First-principles data

Task: estimate the PBEsol result for Ga randomly substituted for W in cubic W in #229 (defect-to-lattice-site ratio 12.0:100).
Answer: root-mean-square displacement of the atoms from their lattice sites 0.04 Å and largest principal strain against the perfect crystal at equal volume (in any cell, uncertain by up to 2 points) 0.2 %

Task: estimate the PBEsol result for randomly placed Sc atoms on Al sites in Sc2Al in P63/mmc (5.9 per 100 lattice sites, or 18% of the Al sites).
Answer: root-mean-square displacement of the atoms from their lattice sites 0.19 Å and largest principal strain against the perfect crystal at equal volume (in any cell, uncertain by up to 2 points) 0.5 %